DFT results

* GeBi$_{2}$STe$_{3}$ (space group R3m): rev-vdW-DF2 computed E$_{g}$^dir 0.389 eV
* TaSi5C6 (space group P3m1): PET-OMAD-S (machine-learned potential) cell volume per atom 11.0 Å^3/atom
* CsRbO2 (space group C2221): HSE06 hybrid DFT computed bandgap energy 3.44 eV
* AlCuHf$_{2}$ (space group Pmmm): HSE12 computed bandgap energy 0.00 eV
* TiNa$_{2}$RbCsTe$_{4}$ (space group P2): r2SCAN meta-GGA (remark: doubtful) electron effective mass m* 4.73 m_e
* TlCu2InCl6 (space group R-3), at 2 GPa: GW (G0W0@HSE06) computed E$_{g}$^dir 3.784 eV
* TlLa$_{2}$Te (space group Cmcm): r2SCAN meta-GGA lowest q = 0 optical phonon frequency ν$_{opt}$ (minus sign if imaginary) 33.23 cm⁻¹
* YN (space group P6$_{3}$/mmc): AM05 ΔH$_{f}$ -1.64 eV atom⁻¹ [measured: YN (cubic, Fm-3m): formation enthalpy -299.2 kJ/mol (298 K)]